DFT results

[r2SCAN] BiCd2AlO6 in P21/c: atomic volume = 12 Å3/atom
[r2SCAN+rVV10] SrGdBi in I4/mmm: surface energy γ of the lowest-energy face in its most stable termination = 0.48 J m⁻², work function Φ for the most stable facet and termination = 2.09 eV
[r2SCAN] TiZn2Ga in P4/mmm: magnetic moment per atom = 0.0 μB per atom
[HSE06] Pb15MnS48 in P1: calculated direct band gap = 0.86 eV